scalar-relativistic PBE0 gives the Zn + Ir system (two neutral atoms in free space) (lowest electronic state found, relative to the separate atoms) (remark: not checked against measurements; lacks spin-orbit coupling, which matters here) an interaction potential at an internuclear distance of 1.6 Å of 10.19 eV, an interaction potential at an internuclear distance of 1.8 Å of 2.946 eV, an interaction potential at an internuclear distance of 2 Å of 0.164 eV and an interaction potential at an internuclear distance of 2.2 Å of -0.843 eV.

LAK on r2SCAN geometries predicts that an H atom (neighbours Zn at 1.72 Å (which has 3 O), Zn at 1.76 Å (4 O); nearest O at 2.41 and 2.44 Å) at interstitial H (charge 0; as H on metal; nearest metals Zn at 1.7 Å, Zn at 1.8 Å, Ga at 3.1 Å, Ga at 3.2 Å and Zn at 3.7 Å) in amorphous oxide with a metal composition of In:Ga:Zn = 1:1:4 (remark: a learned potential made the glass; the structure isn't a minimum in HSE06; this form is never the stable one in HSE06) has a l = 0 component of the spin population in the atom's PAW augmentation sphere of 0.161 electrons.

r2SCAN-D4//ωB97X-D3(BJ) gives the gas-phase ion-pair formation e⁻ + GaCl2(dmp) → GaCl2⁻ + dmp⁺ (rearranged) + e⁻ (dmp: 3-dimethylaminopropyl) (remark: not checked against measurements) a thermodynamic energy threshold E_thr at 0 K of 6.09 eV.

optB88-vdW//rev-vdW-DF2 predicts that an adlayer of PF3 on Pt(111) (1.29 nm² cell) (remark: a forced packing, past saturation) has an average E_ads at 6.2 adsorbates/nm², negative for exothermic adsorption of -1.16 eV and an average E_ads at 7.0 adsorbates/nm², negative for exothermic adsorption of -0.87 eV.

PBEsol gives wurtzite AlN with Lu on 33.3% of the cation sites ((0001) film at +2% biaxial strain, one quasi-random Al32Lu16N48 cell) (remark: not checked against measurements) a unit-cell parameter a of 3.383 angstrom and a c lattice parameter of 4.973 angstrom.

LDA predicts that B1 MgO with 1 substitutional Be on the Mg sublattice per 16-formula-unit supercell ((111) film clamped to the lattice of VN, space group Cm, pseudocubic axes a ≤ b ≤ c) (remark: not checked against measurements) has a cell parameter a of 4.092 angstrom, a unit-cell edge length b of 4.092 angstrom, a unit cell parameter c of 4.101 angstrom, a cell volume per formula unit of 17.15 Å^3 and a largest departure of a unit-cell angle from 90° of 1.5 degrees.

PBEsol predicts that tantalum iridium telluride [Pmn2_1] (r2SCAN structure, axes a < b < c) (remark: without dispersion, so weakly bound layers or chains may lie too far apart; its Fermi surface is small, so slight doping could change this greatly) has a ρλ along the a axis at constant λ of 71.1 ×10⁻¹⁶ Ω m², a product of bulk resistivity and electron mean free path for current along b, with constant mean free path of 549 ×10⁻¹⁶ Ω m², a (ρ₀λ)_c, constant mean free path of 290 ×10⁻¹⁶ Ω m² and a ρ0λ from the directionally averaged conductivity in the constant-mean-free-path approximation of 155 ×10⁻¹⁶ Ω m².

harmonic transition-state theory on r2SCAN+rVV10//rev-vdW-DF2 gives the reaction CH3C(O)O* + O* → CH2C(O)O* + OH* on the Rh(111) surface (remark: the same calculation in rev-vdW-DF2 missed its lab check on barriers; the slab's lower magnetic state isn't used) a log10 of the site-normalized forward rate constant in s⁻¹ at unit coverages, 200 °C of -6.2, a log10 of the site-normalized forward rate constant in s⁻¹ at unit coverages, 300 °C of -3.0, a log10 of the site-normalized forward rate constant in s⁻¹ at unit coverages, 400 °C of -0.8 and a log10 of the backward rate constant in site⁻¹ s⁻¹ at 300 °C and unit coverages of 2.0.

r2SCAN with HSE06 band edges predicts that Si-site Ge (GeSi) in hafnium silicate [I4_1/amd] has a zero-phonon line for hole capture in charge state -2 of 5.63 eV, a relaxation energy E_rel (hole capture, initial charge -2) of 1.55 eV, a mean phonon energy Eph for capture of a hole by the -2 charge state of 65 meV, a lower bound on the electron–phonon coupling strength (Huang–Rhys S) for hole capture at defect charge -2 of 24.0, a crossing-point barrier for nonradiative multiphonon hole capture by the center in charge state -2 of 2.67 eV and a full width at half maximum of the emission band at 300 K for hole capture at charge -2 of 0.81 eV.

PBEsol gives Li4Sr3Sb4 (lithium strontium antimonide) [Immm] (r2SCAN structure, axes a < b < c) (remark: without dispersion, so weakly bound layers or chains may lie too far apart) a ρλ along the a axis at constant λ of 88.3 ×10⁻¹⁶ Ω m², a product of bulk resistivity and electron mean free path for current along b, with constant mean free path of 50.2 ×10⁻¹⁶ Ω m², a (ρ₀λ)_c, constant mean free path of 345 ×10⁻¹⁶ Ω m² and a ρ0λ from the directionally averaged conductivity in the constant-mean-free-path approximation of 87.9 ×10⁻¹⁶ Ω m².

optB86b-vdW on r2SCAN geometries gives a neutral Mo-site vacancy (VMo) in dimolybdenum carbide [Pbcn] (remark: not checked against measurements) a formation energy referenced to bulk Mo of 2.77 eV.

rev-vdW-DF2 on r2SCAN+rVV10 geometries gives the reaction Si-O + H2O → Si-OH + H-O of one molecule with one Si-O bond in amorphous Si4O5N2 (lowest found in a search over such bonds) (remark: barely checked against measurements; a learned potential made the glass; probably about 0.2 eV too low, to judge by coupled cluster on molecules) an energy of the activated complex relative to the free gas and the bare glass of 0.17 eV.

CCSD(T)//ωB97X-D3(BJ) predicts that dissociative electron ionisation of an isolated ZrClBr3 molecule into ZrBr3⁺, atomic chlorine and 2 outgoing electrons (remark: not checked against measurements) has a thermodynamic energy threshold E_thr at 0 K of 12.57 eV.

transition-state theory on r2SCAN+rVV10 predicts that H2 adsorbed on methylated amorphous SiO2 (a model of SiOCH), with 2.8 Si-CH3 and 1.4 OH per nm², carrying the product of O-H* + Ru(C6H6)(chd) → O-Ru(C6H6)(chd·H)* (1.45 nm² cell) (remark: not checked against measurements; one patch of a glass that a learned potential made; the slab may have a lower form) has a decadic logarithm of the molecular desorption rate constant in s⁻¹ at 350 °C of 13.0 and a decadic logarithm of the molecular desorption rate constant in s⁻¹ at 450 °C of 13.0.

optB88-vdW//rev-vdW-DF2 gives CH3CCH* → CH3CC* + H* on C49 TiSi2(021) (Si-terminated, a < c < b setting) (remark: the same calculation in rev-vdW-DF2 missed its lab check) an activation energy (Ea) relative to the adsorbed reactant state of 0.52 eV and a transition-state energy referenced to the vapor-phase reactant of -1.66 eV.

r2SCAN on r2SCAN+rVV10 geometries predicts that a W atom (in F5W; bonded to 5 F, and to Ru of the surface) of the adsorbed product of the step WF6 → WF5* + F* on uncovered (0001) face of ruthenium (coverage 0.99 per nm²) (remark: the product may have lower forms) has a ground-state Bader charge of W of 2.38 e, a final-state Bader charge of W, including the core-hole charge of 2.01 e and an increase in the adsorbate's Bader electron population with the core hole (an overestimate of the charge transfer) of 1.19.

ωB97M-V//ωB97X-D3(BJ) predicts that the gas-phase dissociative ionization e⁻ + i-C3F7OCH3 → i-C3F7⁺ + OCH3 + 2 e⁻ (parent molecule: heptafluoroisopropyl methyl ether) has a thermodynamic energy threshold E_thr at 0 K of 13.82 eV.

harmonic transition-state theory on rev-vdW-DF2 gives the reaction Ni(tmeda)(C2H4)Cl* → Ni(tmeda)Cl* + C2H4* on Al/Ni-terminated NiAl(110) (tmeda: tetramethylethylenediamine) (remark: this method missed its lab check on barriers; only an estimate, as no saddle converged) a log10 of the backward rate constant in site⁻¹ s⁻¹ at 300 °C and unit coverages of 9.6.

PBE0-D3(BJ)//ωB97X-D3(BJ) gives the gas-phase dissociative electron attachment e⁻ + pyrazole → C3H3N2 (SMILES C1=C[N]N=C1) + H⁻ (remark: not checked against measurements) a thermodynamic energy threshold E_thr at 0 K of 4.04 eV.

LDA gives monoclinic (P21/c) ZrO2 with La on 3.12% and Y on 3.12% of cation sites and compensating vacancies on 1.56% of O sites (stress-free, one quasi-random Zr30LaYO63 cell) (remark: not checked against measurements) a ΔE relative to the polar Pca2_1 phase of -20.6 meV per formula unit.

rev-vdW-DF2 predicts that an adlayer of Cp on Ru/Si-terminated CsCl-type RuSi(110) (1.7 nm² cell) (remark: not checked against measurements) has an average formation energy per adsorbate at a coverage of 0.6 nm⁻², relative to gas-phase CH4 and H2 of 5.11 eV, an average formation energy per adsorbate at a coverage of 1.2 nm⁻², relative to gas-phase CH4 and H2 of 5.08 eV, an average formation energy per adsorbate at a coverage of 1.8 nm⁻², relative to gas-phase CH4 and H2 of 5.21 eV, an average formation energy per adsorbate at a coverage of 2.4 nm⁻², relative to gas-phase CH4 and H2 of 5.21 eV, an average formation energy per adsorbate at a coverage of 2.9 nm⁻², relative to gas-phase CH4 and H2 of 5.34 eV and an average formation energy per adsorbate at a coverage of 3.5 nm⁻², relative to gas-phase CH4 and H2 of 5.46 eV.

HSE06 on r2SCAN geometries predicts that a Ga atom (neighbours O at 1.85, 1.86 and 1.88 Å; nearest metal Zn at 2.89 Å; 1.75 Å from the defect) with the most spin in its sphere at an O vacancy holding one H (charge 0; as H on metal; the missing O was bonded to 1 Ga and 3 Zn; nearest metals Ga at 1.7 Å, Zn at 2.1 Å, Zn at 2.1 Å, Zn at 2.5 Å and Ga at 3.2 Å) in amorphous Ga-Zn-O with Ga:Zn = 1:5 (remark: a learned potential made the glass; this form is never the stable one in HSE06) has a l = 0 component of the spin population in the atom's PAW augmentation sphere of 0.117 electrons, a p-projected spin density integrated over the atomic PAW sphere of 0.121 electrons and a l = 2 spin population in the atom's PAW augmentation sphere of 0.007 electrons.

ωB97M-V//ωB97X-D3(BJ) predicts that gaseous HfCp2H (name: bis(cyclopentadienyl)hydridohafnium) (remark: not checked against measurements) has a vertical ionization potential of 5.70 eV and an adiabatic ionization energy of 5.65 eV.

r2SCAN on r2SCAN+rVV10 geometries predicts that a surface N atom (bonded to 2 Si, and to Zr of the adsorbate; 1.4 Å below the adsorbate-free surface's top heavy atom) beside the adsorbed product of the step N-ZrCl3* + NH3 → N-ZrCl2(NH2)* + HCl (earlier: ZrCl4 binds at N-H and loses Cl as HCl) on β-Si3N4 (0001) facet functionalized with NH2 at 6.0/nm² and NH at 6.0/nm² (coverage 0.67 per nm²) (remark: the product may have lower forms) has a ground-state Bader charge of N of -2.14 e and a final-state Bader charge of N, including the core-hole charge of -1.64 e.